Computed values

AgCu3O4 (P42/m)
functional: r2SCAN+U
highest magnetic moment on any atom: 0.65 μ_B
magnetic polarization J: 0.00 T